First-principles data

hybrid DFT (HSE06) gives a nearest-neighbor Ga_{As}–Te_{As} pair in zinc-blende gallium arsenide (F-43m) (charge 0, spin 1/2, about Cs symmetry, nucleus: As with 4 Ga at 2.43 to 2.49 Å, 3.96 Å from the atom with the most spin, mean of 2 alike) (remark: the isotropic part lacks core polarization; in a test radical the isotropic part was over 25% off the all-electron value) an isotropic hyperfine coupling to arsenic-75 of 31.3 MHz and a ⁷⁵As anisotropic hyperfine constant b (A∥ = a + 2b) of 9.73 MHz.